DFT results

Task: estimate the harmonic transition-state theory on RPBE//rev-vdW-DF2 result for the reaction of adsorbed MoO(NH) to form adsorbed Mo(OH)N at the molybdenum/nitrogen-terminated (001) face of beta-phase Mo$_{2}$N.
Answer: log10 k$_{fwd}$ (s⁻¹) at 200 °C -14.5, log10 k$_{fwd}$ (s⁻¹) at 300 °C -9.6, log10 k$_{fwd}$ (s⁻¹) at 400 °C -6.2 and base-10 logarithm of the reverse reaction rate constant in s⁻¹ at 300 °C -3.2

Task: estimate the harmonic transition-state theory on optB88-vdW//rev-vdW-DF2 result for *CCH$_{2}$CH$_{2}$C + *O → *CCH$_{2}$CHC + *OH on Ir(211) (remark: the same calculation in rev-vdW-DF2 missed its lab check on barriers).
Answer: log10 of the forward rate constant in s⁻¹ at 200 °C, per site at unit coverages 0.0, log10 of the forward rate constant in s⁻¹ at 300 °C, per site at unit coverages 2.3, log10 of the forward rate constant in s⁻¹ at 400 °C, per site at unit coverages 3.9 and common logarithm of the rate constant of the back reaction in s⁻¹ per site, at 300 °C and unit coverages 4.0

Q: What does harmonic transition-state theory on r²SCAN+rVV10//rev-vdW-DF2 give for CO$_{2}$(a) → CO(a) + O(a) on TiN(100)-N/Ti (remark: the same calculation in rev-vdW-DF2 missed its lab check on barriers)?
A: The log10 k$_{fwd}$ (s⁻¹) at 200 °C is 8.1, the log10 k$_{fwd}$ (s⁻¹) at 300 °C is 9.2, the log10 k$_{fwd}$ (s⁻¹) at 400 °C is 10.0, the common logarithm of the rate constant of the back reaction in s⁻¹ per site, at 300 °C and unit coverages is 8.1 and the log10 of the reaction probability per incident gas molecule at 300 °C is 0.0.

Q: What does harmonic transition-state theory on optB88-vdW//rev-vdW-DF2 give for the reaction SiCl$_{2}$I(a) → SiClI(a) + Cl(a) on RhSi(011) in the MnP structure with Si termination (axes b < a < c) (remark: the same calculation in rev-vdW-DF2 missed its lab check on barriers; the saddle has no imaginary mode on a rigid slab)?
A: The log10 k$_{fwd}$ (s⁻¹) at 200 °C is 11.9, the log10 k$_{fwd}$ (s⁻¹) at 300 °C is 12.0, the log10 k$_{fwd}$ (s⁻¹) at 400 °C is 12.1 and the common logarithm of the rate constant of the back reaction in s⁻¹ per site, at 300 °C and unit coverages is 6.4.